Computed values

At the HSE06 hybrid DFT level, BaAsO3 (space group Fm-3m, cubic) shows a ΔH_f of -1.8 eV atom⁻¹.